First-principles data

The initial uptake of bis(2,4-dimethylpentadienyl)ruthenium with no inhibitor on amorphous Si3N4 with 4.3 NH2/nm² and 4.3 NH/nm² vs amorphous SiO2 with 4.1 OH/nm² (precursor at 10 Pa) was studied in transition-state theory on HSE06-D3(BJ)//r2SCAN+rVV10 (no better than guessing on published processes) (remark: r2SCAN+rVV10 missed its lab check on sticking probabilities; first steps on ideal surfaces, not a film's selectivity; one patch of a glass that a learned potential made; the limits are for a further step that takes 1 s or no time; the slab has a lower form; this approach missed its lab check on selectivity; uptake on Si3N4 may be too high; uptake on SiO2 is rough), where its lower limit of log10 of the uptake rate on Si3N4 over that on SiO2 (150 °C) equals -9.3 and its upper limit of log10 of the uptake rate on Si3N4 over that on SiO2 (150 °C) equals -0.3.